Simulation summary

At the PBEsol on HSE06 geometries level, a defect pair of a N substitutional on O and a F interstitial in monoclinic zirconia (charge -1, spin 1/2, on the O site with 3 Zr at a mean 2.09 Å, about C1 symmetry, nucleus: Zr with 6 O at 2.07 to 2.35 Å, 1 N at 2.13 Å and 1 F at 2.54 Å, 2.13 Å from the atom with the most spin) (remark: this charge is never the stable one) shows a ⁹¹Zr quadrupole coupling constant C_Q of -48.6 MHz and a Voronoi spin population of the atom of -0.001 electrons.